At the r2SCAN with a full core hole level, an O atom (neighbours Zn at 1.93 Å (which has 4 O), In at 2.12 Å (6 O), In at 2.15 Å (6 O), Zn at 2.16 Å (5 O)) in amorphous indium-zinc oxide (5:1 In:Zn) (quenched sample no. 7, free of defects, convolved with a 1 eV broadening function, energies calibrated on the observed peak of ZnO) (remark: not checked against measurements; a learned potential made the glass) shows a peak cross-section of the O K-edge absorption (1st of 3 peaks) of 0.93 Mb, a peak cross-section of the O K-edge absorption (2nd of 3 peaks) of 0.73 Mb and a peak cross-section of the O K-edge absorption (3rd of 3 peaks) of 0.74 Mb. At the PBEsol on HSE06 geometries level, Ag on Hf's site in HfZrO4 (Pc) (polar orthorhombic phase, Hf and Zr in alternate (001) planes, charge 0, spin 1/2, about C1 symmetry, nucleus: Zr with 7 O at 2.09 to 2.26 Å, 2.09 Å from the atom with the most spin) shows a net spin on the atom (in its Voronoi cell) of -0.002 electrons. At the transition-state theory on HSE06-D3(BJ)//r2SCAN+rVV10 level, the reaction CH3* + H* → CH4(g) (recombinative desorption) at two top atoms that face each other across a trough (Si-CH3 and Si-H) on otherwise H-passivated Si(110) surface (cell cross-section 1.25 nm² parallel to the surface) (remark: r2SCAN+rVV10 missed its lab check on barriers) shows a log10 of the rate constant of crossing the barrier in s⁻¹ (from the start of the path, 400 °C) of -8.4, a log10 of the rate constant of crossing the barrier in s⁻¹ (from the start of the path, 600 °C) of -3.4, a log10 of the rate constant of crossing the barrier in s⁻¹ (from the start of the path, 800 °C) of -0.2 and a log10 of the rate constant of crossing the barrier in s⁻¹ (from the start of the path, 1000 °C) of 1.9. According to ωB97M-V/SMD//B3LYP-D4 with no outer waters, the aqueous [Sc(C3H2O4)(OH)(H2O)4] complex (pentagonal bipyramidal, singlet, ligand bound by 2 carboxyl O; ligand, in any protonation state: malonate) has an intrinsic atomic orbital charge on Sc of 1.36 e, an intrinsic atomic orbital charge on the malonate ligand of -1.43 e, a mean intrinsic atomic orbital charge per water ligand of 0.15 e, an intrinsic atomic orbital charge on the hydroxide ligand of -0.52 e and an intrinsic atomic orbital charge on the most positive H of 0.435 e.